CaZnSi (P-6m2) by HSE → near-Fermi-level density of states (DOS, window half-width ≈ 0.2 eV) 0.315 states/eV per atom, Fermi-surface average of vF 5.313 10⁵ m/s
LiY2Cu2 (P4/mbm), at 2 GPa by r2SCAN+rVV10 (remark: doubtful) → near-Fermi-level density of states (DOS, window half-width ≈ 0.2 eV) 0.772 states/eV per atom
TaMn2Ga (P4/mmm), (001) biaxial strain, ε = +2.4% by LDA → near-Fermi-level density of states (DOS, window half-width ≈ 0.2 eV) 0.789 states/eV per atom, Fermi-surface average of vF 2.318 10⁵ m/s, spin polarization near EF -68.67 %, largest single-site spin moment (m_max) 1.003 μ_B, E_MCA (positive: easy axis, negative: easy plane) 0.238 meV/atom, volumetric magnetocrystalline anisotropy Kmc (positive for easy axis, negative for easy plane) 2.943 MJ/m³
RePd5 (Cmmm), (001) biaxial strain, ε = +1.2% by HSE → near-Fermi-level density of states (DOS, window half-width ≈ 0.2 eV) 0.610 states/eV per atom, E_strain 3.575 meV/atom, average in-plane stress (tensile positive) 3.064 GPa
FeRh2Ga3 (P4/mmm) by optB86b-vdW → near-Fermi-level density of states (DOS, window half-width ≈ 0.2 eV) 0.434 states/eV per atom
Ta4AlW5 (P4/mmm), +2.4% biaxial strain in the (100) plane by HSE → near-Fermi-level density of states (DOS, window half-width ≈ 0.2 eV) 0.537 states/eV per atom, E_strain 18.99 meV/atom, average in-plane stress (tensile positive) 7.949 GPa
Ti4Mo3 (R-3m) by r²SCAN → near-Fermi-level density of states (DOS, window half-width ≈ 0.2 eV) 1.487 states/eV per atom, Voigt–Reuss–Hill shear modulus 38.08 GPa, aggregate Young's modulus Y (VRH) 106.2 GPa, second-order elastic constant C11 227.5 GPa, second-order elastic constant C12 166.0 GPa, second-order elastic constant C13 138.6 GPa
Cd3MgO (Pm-3m) by GGA-PBEsol → near-Fermi-level density of states (DOS, window half-width ≈ 0.2 eV) 0.389 states/eV per atom, Voigt–Reuss–Hill shear modulus 7.31 GPa, aggregate Young's modulus Y (VRH) 21.14 GPa, second-order elastic constant C11 71.01 GPa, second-order elastic constant C12 63.17 GPa, second-order elastic constant C44 11.07 GPa